First-principles data

1. isolated Co adatom on one Zn layer pseudomorphic with Cu(111): transition-state theory on r2SCAN+rVV10 (remark: not checked against measurements; the added element's arrangement is assumed; only a scale, as the barrier is under 3 kT) k_hop per path along the easiest direction (T = 25 °C) 4.8e+11 s⁻¹, k_hop per path along the easiest direction (T = 100 °C) 6.9e+11 s⁻¹, k_hop per path along the easiest direction (T = 250 °C) 1e+12 s⁻¹, k_hop per path along the easiest direction (T = 400 °C) 1.3e+12 s⁻¹